Compound & Space group & Theory & Volume [Å³/atom] \\
\hline
Co₅BSi₂ & I4/mcm & DFT-PBEsol & 9.7 \\
SnGe₄Te₅ & Cm & PET-OMat-S (machine-learned potential) & 29.4 \\
Pd2SiGe5P4 & P1 & DFT (r2SCAN) & 18.5 \\
beta-hafnium molybdate & C2/c & DFT (r2SCAN) & 12.8 \\
Hg₄CdSe₃Te₂ & Imm2 & Stillinger-Weber (force field) & 30.3 \\
KRb2MoSe4 & I-42m & DFT-PBEsol & 32.9 \\
AgGaSeS & Pc & DFT (r2SCAN) & 23.2 \\
Al₂Pd₂Mg & P1̄ & DFT-PBEsol & 15.9 \\
Co₆BSn₂ & Fm3̄m & BEEF-vdW & 12.1 \\
Al₃Ir & P6₃/mmc & DFT-PBEsol & 15.3 \\
GaSr₂GeN & P2₁/m & SOGGA11 & 24.7 \\
MgSeO3 & Pnma & DFT (r2SCAN) & 11.3 \\